Computed values

| crystal | space group | theory | formation energy [eV per atom] |
|---|---|---|---|
| KMnAsO4 | R-3, No. 148 | r2SCAN | -1.83 |